Within PET-MAD-S 1.6 (machine-learned potential), AlGa3InSb5 (Cm) is found to have a cell volume per atom of 30.2 Å³ per atom.